1. F₈FeMg₂Ni (Immm): hybrid DFT (HSE06) magnetic moment 0.5 μB/atom
2. CoNi₃Si₄ (R3), C at the Si position (next to 1 Co, 6 Ni and 6 Si), 1/16 substitution: DFT (PBE) substitution energy 3.8 eV
3. AgAlAu(11-20) surface (R3m), 7.4 Å thin film: DFT-LDA (remark: doubtful: it includes the strain energy of another functional's geometry) surface energy 1.2 J/m2
4. Al₂As₅Ga₂In (Cm): DFT (PBE) hole mass (harmonic mean over directions) 0.102 m_e
5. 211 MAX phase AlCNb₂: DFT (PBE) lattice constant a 3.117 Å, lattice constant c 13.94 Å, density 6.365 g/cm³, mean distance to the nearest neighbour 2.359 Å, shortest distance between two atoms 2.187 Å [experimental value: a = 3.107, c = 13.888 Å (polycrystal, aluminium-poor samples), density = 6.5 g/cm³]
6. Ga2AlP2As (P3m1), neutral As vacancy, 24-atom cell: DFT (PBEsol) (remark: doubtful: the moment doesn't fit the electron count, so bands are partly filled on this k-mesh) net spin moment of the cell 0.850 μB, largest spin moment on one atom 0.064 μB
7. Hg₃Li (P6₃/mmc), neutral interstitial B atom, biaxial ε∥ = +1.2% on (0001), 24 atoms/cell: DFT (PBEsol) largest shift of a host atom 0.145 Å
8. CsCl-type MnNi(110) surface, 6.1 Å thin film: DFT (PBEsol) magnetic moment 2.2 μB/atom
9. α-HO₂Sc(010) surface, 8.1 Å thin film: DFT-LDA ionization potential 6.0 eV
10. AuCuSn₈(010) surface (C222), 11.6 Å thin film: DFT (PBEsol) surface energy 0.4 J/m2
11. CN₂Nb₂Ta(010) surface (Immm), 6.6 Å thin film: DFT (PBE) (remark: doubtful: it includes the strain energy of another functional's geometry) surface energy 1.4 J/m2
12. Ge₂N₄Si (Imma): DFT (PBEsol) energy of mixing from Si3N4 and Ge3N4 in the Fd-3m structure -6.073 meV/atom